DFT results

We ran DFT (r2SCAN) on CsCl-type GdAg (remark: metallic, and in good metals electrons carry most of the heat) and found that its bulk over shear modulus is 2.43, its longitudinal sound speed is 3.43 km/s, its transverse sound speed is 1.77 km/s, its mean sound speed is 1.98 km/s, its Debye temperature is 203 K and its minimum lattice thermal conductivity is 0.46 W/(m K). We ran DFT (r2SCAN) on Ti4GeC2S [P-6m2, hexagonal] and found that its interband ε2 (0.5 eV) is 41, its interband ε2 (0.75 eV) is 39, its interband ε2 (1 eV) is 33, its interband ε2 (1.25 eV) is 30, its interband ε2 (1.5 eV) is 27 and its interband ε2 (2 eV) is 18. When CdZnO2 [R3m] is calculated with DFT (r2SCAN), the bulk modulus is 121 GPa. When YAgZnGa2 [I-4m2] is calculated with DFT (r2SCAN), the width of hyperbolic range is 0.00 eV and the mean interband ε2 from 800 to 2500 nm is 22. We ran hybrid DFT (HSE06) on Ba2YRhO6 [Fm-3m, cubic] and found that its calculated band gap is 1.05 eV. We ran r²SCAN+rVV10 on Ho5PdSb2 [Pnma, orthorhombic] and found that its states at the Fermi level per eV per atom of its element (Ho 5d) is 0.67, its states at the Fermi level per eV per atom of its element (Pd 4d) is 0.12, its states at the Fermi level per eV per atom of its element (Sb 5s) is 0.007 and its states at the Fermi level per eV per atom of its element (Sb 5p) is 0.076. We ran DFT (r2SCAN) on BaCu2Sn2 [C2/m, monoclinic] and found that its mean Bader basin volume (Ba) is 28.0 Å³, its mean Bader basin volume (Cu) is 17.2 Å³ and its mean Bader basin volume (Sn) is 30.0 Å³. When TaTe2Br6 [P-1] is calculated with r²SCAN+rVV10, the bulk over shear modulus is 2.04, the longitudinal sound speed is 2.08 km/s, the transverse sound speed is 1.13 km/s, the mean sound speed is 1.26 km/s, the Debye temperature is 118 K and the minimum lattice thermal conductivity is 0.24 W/(m K). When Sr3Al2HfO9 [P-3m1, trigonal] is calculated with DFT (r2SCAN), the electrons per atom (filled shells, Al 3p) is 0.6, the band centre from the Fermi level (filled shells, Al 3p) is -3.59 eV, the electrons per atom (filled shells, Hf 5d) is 1.9, the band centre from the Fermi level (filled shells, Hf 5d) is -2.99 eV, the electrons per atom (filled shells, O 2p) is 5.1 and the band centre from the Fermi level (filled shells, O 2p) is -2.01 eV. When CuSeF6 [P-1, triclinic] is calculated with r²SCAN+U, the volume is 12.8 Å³/atom. We ran DFT (r2SCAN) on Ti4Nb2Ge3N3 [C2/c, monoclinic] and found that its mean Bader charge (Ti) is 1.52 e, its mean Bader charge (Nb) is 1.26 e, its mean Bader charge (Ge) is -1.02 e and its mean Bader charge (N) is -1.84 e. We ran hybrid DFT (HSE06) on C8H16CoO12 [P-1, triclinic] and found that its sizes of the largest moments within atomic spheres (Co) is 2.64 μB. We ran r²SCAN+rVV10 shifted to the HSE06 gap on BaSn2O3 [C2/m, monoclinic] and found that its refractive index at 589 nm (nearly perpendicular to the ab plane) is 2.56, its refractive index at 589 nm (along b) is 2.80 and its refractive index at 589 nm (at 4° from a) is 3.38. We ran DFT (r2SCAN) on Y4PdIn3 [P4/mmm] and found that its unscreened plasma energy of free electrons is 3.70 eV, its least unscreened plasma energy over polarisations is 2.83 eV, its lowest plasmon is 12.02 eV, its sunlight absorbed by an opaque piece is 43 %, its daylight through a 10 nm film is 24 % and its width of hyperbolic range is 0.00 eV. When CuAu [Pmma, orthorhombic] is calculated with DFT (r2SCAN), the mean Bader charge (Cu) is 0.36 e and the mean Bader charge (Au) is -0.36 e. We ran r²SCAN+U on Ca2TaWO6 [R3] and found that its calculated band gap is 2.33 eV. When K2LaSbTe4 [P2/m, monoclinic] is calculated with r²SCAN+rVV10, the distance to the next valence band is 0.35 eV. We ran r²SCAN+rVV10 shifted to the HSE06 gap on RbHoCdBr6 [P-31c, trigonal] (remark: 4f levels left out) and found that its onset of direct absorption at 1 per μm is 4.73 eV, its calculated onset above band gap is 0.05 eV, its onset of direct absorption at 10 per μm is 5.09 eV, its direct absorption at 589 nm is 0.00 per μm and its efficiency of an ideal solar cell 0.5 μm thick by direct absorption is 0.0 %. When CaYMg17 [R3m, rhombohedral] is calculated with DFT (r2SCAN), the electrons outside the atoms per formula unit is 12.82. When C18H12AuS12 [P-1, triclinic] is calculated with r²SCAN+rVV10, the electrons per atom (filled shells, Au 5d) is 9.2, the band centre from the Fermi level (filled shells, Au 5d) is -5.67 eV, the electrons per atom (filled shells, C 2p) is 3.0, the electrons per atom (filled shells, H 1s) is 0.7, the band centre from the Fermi level (filled shells, H 1s) is -6.50 eV and the electrons per atom (filled shells, S 3p) is 4.0. We ran DFT (r2SCAN) on CaSn2F6 [C2/c, monoclinic] and found that its field gradient Vzz (Ca) is -1.39 ×10²¹ V/m², its field gradient's asymmetry (Ca) is 0.75, its quadrupole coupling size (Ca) is 1.37 MHz, its highest NQR line (Ca) is 0.275 MHz, its field gradient Vzz (Sn) is -19.0 ×10²¹ V/m² and its field gradient's asymmetry (Sn) is 0.27. We ran hybrid DFT (HSE06) on CsNiNpSe3 [P21/m, monoclinic] and found that its calculated band gap is 0.00 eV. We ran DFT (r2SCAN) on ordered NbVGe0.5Si0.5 [P4mm, tetragonal] and found that its absorption of a small sphere in water (400 to 700 nm) is 11 μm²/μm³ and its absorption of a small sphere in water (700 to 1350 nm) is 5.0 μm²/μm³. When ScZrSi [P4/nmm, tetragonal] is calculated with DFT (r2SCAN), the mean Bader basin volume (Sc) is 12.6 Å³, the mean Bader basin volume (Zr) is 18.1 Å³ and the mean Bader basin volume (Si) is 30.8 Å³. We ran r²SCAN+rVV10 on C16H28Co2N2O22P4 [P-1, triclinic] and found that its electron mass (at 3° from b) is 2.8 m_e and its electron mass (at 22° from the normal to the bc plane) is 10 m_e. When Zr3PdZn3 [Imm2] is calculated with DFT (r2SCAN), the log moment slope with log volume is -0.35 and the hydrostatic bulk modulus is 113 GPa. When Rb2CmF6 [P-62m, hexagonal] is calculated with DFT (r2SCAN), the formation energy is -3.31 eV/atom. When Sc7SnS5 [Cmcm, orthorhombic] is calculated with DFT (r2SCAN), the field gradient Vzz (Sn) is 6.83 ×10²¹ V/m² and the field gradient's asymmetry (Sn) is 0.49. We ran r²SCAN shifted to the HSE06 gap on Cs3CuHg2F9 [C2/m, monoclinic] and found that its refractive index at long wavelengths is 1.66, its electronic permittivity is 2.76, its refractive index at 589 nm is 1.69, its birefringence at long wavelengths is 0.014, its birefringence at 589 nm is 0.018 and its Abbe number is 31. We ran r²SCAN+U on Rb2Pu2F7 [Cmmm] and found that its volume is 20.0 Å³/atom. We ran hybrid DFT (HSE06) on K2AmCl6 [P21/c] and found that its calculated band gap is 1.77 eV. We ran DFT (r2SCAN) on Tl3Cr2VSe6 [C2/m, monoclinic] and found that its volume is 23.6 Å³/atom.